Simulation summary

Calculations on the initial uptake of MoO2Cl2 after the inhibitor pyridine (100 Pa; a full layer wherever it stays) on pristine Mo(110) against AlN(0001) whose top-layer Al atoms carry NH₂ (75%) or NH₃ (25%) (at 10 Pa precursor) with transition-state theory on r2SCAN+rVV10 (no better than guessing on published processes) (remark: this method missed its lab check on sticking probabilities; first steps on ideal surfaces, not a film's selectivity; the limits are for a further step that takes 1 s or no time; this approach missed its lab check on selectivity; uptake on AlN is rough; uptake on Mo(110) is rough) yield a lower limit of log10 of the uptake rate on Mo(110) over that on AlN (250 °C) of 2.1, a lower limit of log10 of the uptake rate on Mo(110) over that on AlN (400 °C) of 2.9, a lower limit of log10 of the uptake rate on Mo(110) over that on AlN (550 °C) of 3.1, a upper limit of log10 of the uptake rate on Mo(110) over that on AlN (250 °C) of 5.4, a upper limit of log10 of the uptake rate on Mo(110) over that on AlN (400 °C) of 5.4 and a upper limit of log10 of the uptake rate on Mo(110) over that on AlN (550 °C) of 5.1.